DFT results

[optB88-vdW//rev-vdW-DF2] Mo–Cl bond cleavage in MoCl* on Si-terminated Mo3Si(110) precovered to 5.9 O per nm², slab cell with a surface area of 1.35 nm² (remark: the same calculation in rev-vdW-DF2 missed its lab check on clean surfaces' barriers; the layer rearranges into a higher form than its reference, and a lower one may exist; the barrier may be too high, as the path starts above the reactants' lowest state): transition-state energy relative to the separately adsorbed products = 0.45 eV